Simulation summary

r2SCAN+rVV10 run on barium orthothiosilicate [P2_1/m, no. 11] finished: mean on site force constant (Ba) = 69 N/m, mean on site force constant (Si) = 316 N/m, mean on site force constant (S) = 128 N/m
r2SCAN+rVV10 run on AgCrP2Se6 [C2] finished: mean on site force constant (Ag) = 25 N/m, mean on site force constant (Cr) = 153 N/m, mean on site force constant (P) = 287 N/m, mean on site force constant (Se) = 123 N/m
r²SCAN run on Li4RuH6 [R-3c] finished: mean on site force constant (Li) = 45 N/m, mean on site force constant (Ru) = 492 N/m, mean on site force constant (H) = 78 N/m
r²SCAN run on Zn2MnPd2O8 [C2/m, no. 12] finished: mean on site force constant (Zn) = 134 N/m, mean on site force constant (Mn) = 418 N/m, mean on site force constant (Pd) = 610 N/m, mean on site force constant (O) = 232 N/m
r2SCAN+rVV10 run on defect chalcopyrite CdAl2Te4 [I-4] finished: mean on site force constant (Cd) = 77 N/m, mean on site force constant (Al) = 135 N/m, mean on site force constant (Te) = 110 N/m
r²SCAN run on ordered CaZr0.5Ti0.5O3 [P2_1/c, no. 14] finished: mean on site force constant (Ca) = 119 N/m, mean on site force constant (Zr) = 362 N/m, mean on site force constant (Ti) = 310 N/m, mean on site force constant (O) = 179 N/m
r²SCAN run on Ti2Cu [I4/mmm, no. 139] finished: mean on site force constant (Ti) = 153 N/m, mean on site force constant (Cu) = 62 N/m
r2SCAN+U run on Zn2MnTa2O8 [C2/c, no. 15] finished: mean on site force constant (Zn) = 161 N/m, mean on site force constant (Mn) = 127 N/m, mean on site force constant (Ta) = 547 N/m, mean on site force constant (O) = 226 N/m
r2SCAN+U run on CaMnTi2O6 [P42mc] finished: mean on site force constant (Ca) = 122 N/m, mean on site force constant (Mn) = 131 N/m, mean on site force constant (Ti) = 334 N/m, mean on site force constant (O) = 190 N/m
r2SCAN+U+rVV10 run on InCrF4 [C2/m, no. 12] finished: mean on site force constant (In) = 45 N/m, mean on site force constant (Cr) = 457 N/m, mean on site force constant (F) = 132 N/m
r²SCAN run on MnPd3O8 [R-3m] finished: mean on site force constant (Mn) = 416 N/m, mean on site force constant (Pd) = 596 N/m, mean on site force constant (O) = 243 N/m
r²SCAN run on MnFe7 [I4/mmm, no. 139] finished: mean on site force constant (Mn) = 149 N/m, mean on site force constant (Fe) = 144 N/m